Compound  Case  Theory  Remark  Result
the reaction Ru(EtCp)2* + O* → Ru(EtCp)* + cyclo[C(CH2CH3)CHCH(O)CHCH]* on Ru(10-11)  -  harmonic transition-state theory on RPBE//rev-vdW-DF2  only an estimate, as no saddle converged  log₁₀(k_1/s⁻¹), forward step, per site with θ = 1 for each adsorbed reactant, T = 200 °C -3.6; log₁₀(k_1/s⁻¹), forward step, per site with θ = 1 for each adsorbed reactant, T = 300 °C -0.6; log₁₀(k_1/s⁻¹), forward step, per site with θ = 1 for each adsorbed reactant, T = 400 °C 1.6; lg(k_rev/s⁻¹) at 300 °C, site-normalised, unit coverages -9.7
the reaction Rh(acac)3* → Rh(CH3C(O)CHC(CH2)O)(acac)2* + H* on Rh(111) precovered with 11.4 Al per nm²  1.57 nm² cell, acac: acetylacetonate  harmonic transition-state theory on rev-vdW-DF2  this method missed its lab check on clean surfaces' barriers; the surface itself rearranges; the layer has a lower arrangement that the search missed; the search may have missed a lower arrangement of the layer; may be too fast, as any rise to the separated fragments isn't counted  log10(k_f/s⁻¹) at 200 °C 5.2; log10(k_f/s⁻¹) at 300 °C 6.4; log10(k_f/s⁻¹) at 400 °C 7.3
reaction Ta(N(CH3)2)4(NH3)* → Ta(HN(CH3)2)(N(CH3)2)3(NH2)* on N-terminated ε-TaN(10-11)  -  harmonic transition-state theory on optB88-vdW//rev-vdW-DF2  the same calculation in rev-vdW-DF2 missed its lab check on barriers; a reactant or product has no intact minimum; further bonds break past the saddle  log10(k_f/s⁻¹) at 200 °C 4.7; log10(k_f/s⁻¹) at 300 °C 6.0; log10(k_f/s⁻¹) at 400 °C 6.9
dissociation of adsorbed MoF6 into adsorbed MoF5 and F on CH3-precovered Mo(110) (3.6 CH3 per nm²)  simulation cell of 1.12 nm² in the surface plane  harmonic transition-state theory on optB88-vdW//rev-vdW-DF2  the same calculation in rev-vdW-DF2 missed its lab check on clean surfaces' barriers; it may split as it lands; the saddle is mainly another motion than the bond's breaking; may be too fast, as any rise to the separated fragments isn't counted; further bonds break past the saddle  log10(k_f/s⁻¹) at 200 °C 6.6; log10(k_f/s⁻¹) at 300 °C 7.6; log10(k_f/s⁻¹) at 400 °C 8.4